Q: What does DFT (r2SCAN) give for LaRu4Sb12 [Im-3]?
A: The unscreened free-carrier plasma energy ħω_p is 1.78 eV, the first (lowest) plasmon energy is 16.20 eV, the αs (opaque sample) is 51 %, the luminous transmittance of a 10 nm thick film is 17 % and the mean imaginary part of the interband dielectric function from 800 to 2500 nm is 8.4.